Simulation summary

At the PBEsol level, InGa2TiP4 (space group P-42m) (on the lattice of InGa2AlP4) shows a magnetic moment of 0.09 μB per atom. According to PBE0, fergusonite GdNbO4 (uniaxially strained by -2% along [010]) has a magnetic moment of 1.17 μB per atom.